Computed values

* Pd at the coincidence boundary between Mo (110) and TiN (001), one solute atom per 0.84 nm², matched at 12:10 surface cells, rotated by 26.2°, TiN strained by -1.9% and -4.1%: DFT (PBEsol) (remark: the same calculation in r2SCAN missed its lab check; an idealized interface, with no sites tried inside the TiN; the fracture surfaces are metastable) change in Griffith work of interfacial separation per solute atom (Rice-Wang, negative if embrittling), solute on the TiN fracture surface 2.18 eV
* V solute atom at the Σ9 (114) symmetric tilt grain boundary about the [1-10] axis in body-centred cubic Mo, one solute atom per 0.84 nm²: DFT (PBEsol) (remark: only its sign in r2SCAN was checked against measurements) Rice-Wang strengthening energy per solute atom (positive = strengthening, negative = embrittling), solute left at its as-cleaved site 0.33 eV
* Ta at the Σ7 (111) twist grain boundary in fcc Cu, one solute atom per 1.16 nm²: RPBE (remark: only its sign in r2SCAN was checked against measurements) Rice-Wang ΔW_sep per solute, most favorable free-surface site on either side of the fracture (< 0 embrittling) 0.02 eV
* S at the Σ5 (210)[001] symmetric tilt grain boundary in bcc W, one solute atom per 0.90 nm²: DFT (PBEsol) (remark: only its sign in r2SCAN was checked against measurements) Rice-Wang strengthening energy per solute atom (positive = strengthening, negative = embrittling), solute left at its as-cleaved site -2.24 eV